Task: estimate the DFT-r2SCAN result for Ti2Ta4Al3C3 (space group C2/c).
Answer: states at the Fermi level per eV per atom of its element (Ti 3d) 0.59, states at the Fermi level per eV per atom of its element (Ta 5d) 0.48, states at the Fermi level per eV per atom of its element (Al 3p) 0.12 and states at the Fermi level per eV per atom of its element (C 2p) 0.060

Q: What does DFT-r2SCAN give for CuMnSbS4 (space group Imma)?
A: The states at the Fermi level per eV per atom of its element (Cu 3d) is 0.23, the states at the Fermi level per eV per atom of its element (Mn 3d) is 0.50, the states at the Fermi level per eV per atom of its element (Sb 5s) is 0.24, the states at the Fermi level per eV per atom of its element (Sb 5p) is 0.034 and the states at the Fermi level per eV per atom of its element (S 3p) is 0.37.

Q: What does DFT-r2SCAN give for BaIn11Ga (space group C2/m)?
A: The states at the Fermi level per eV per atom of its element (Ba 5d) is 0.45, the states at the Fermi level per eV per atom of its element (In 5s) is 0.12, the states at the Fermi level per eV per atom of its element (In 5p) is 0.31, the states at the Fermi level per eV per atom of its element (Ga 4s) is 0.13 and the states at the Fermi level per eV per atom of its element (Ga 4p) is 0.30.

Task: estimate the DFT-r2SCAN result for Ca₃Ni₇Sn₂ (space group R-3m).
Answer: states at the Fermi level per eV per atom of its element (Ca 3d) 0.16, states at the Fermi level per eV per atom of its element (Ni 3d) 0.57, states at the Fermi level per eV per atom of its element (Sn 5s) 0.026 and states at the Fermi level per eV per atom of its element (Sn 5p) 0.32

Task: estimate the DFT-r2SCAN result for Sr₂CaPd₃As₄ (space group P-4m2).
Answer: states at the Fermi level per eV per atom of its element (Sr 4d) 0.17, states at the Fermi level per eV per atom of its element (Ca 3d) 0.26, states at the Fermi level per eV per atom of its element (Pd 4d) 0.38, states at the Fermi level per eV per atom of its element (As 4s) 0.024 and states at the Fermi level per eV per atom of its element (As 4p) 0.46

Q: What does DFT-r2SCAN give for Ba2MgRh2 (space group Immm)?
A: The states at the Fermi level per eV per atom of its element (Ba 5d) is 0.32 and the states at the Fermi level per eV per atom of its element (Rh 4d) is 0.24.

Q: What does DFT-r2SCAN give for LaNiCuIn₂ (space group P4/nmm)?
A: The states at the Fermi level per eV per atom of its element (La 5d) is 1.04, the states at the Fermi level per eV per atom of its element (La 4f) is 0.095, the states at the Fermi level per eV per atom of its element (Ni 3d) is 0.63, the states at the Fermi level per eV per atom of its element (Cu 3d) is 0.12, the states at the Fermi level per eV per atom of its element (In 5s) is 0.051 and the states at the Fermi level per eV per atom of its element (In 5p) is 0.60.

Q: What does DFT-r2SCAN give for Na2CePaS4 (space group P2/m)?
A: The states at the Fermi level per eV per atom of its element (Ce 5d) is 0.39, the states at the Fermi level per eV per atom of its element (Ce 4f) is 0.23, the states at the Fermi level per eV per atom of its element (Pa 6d) is 0.64, the states at the Fermi level per eV per atom of its element (Pa 5f) is 1.00 and the states at the Fermi level per eV per atom of its element (S 3p) is 0.044.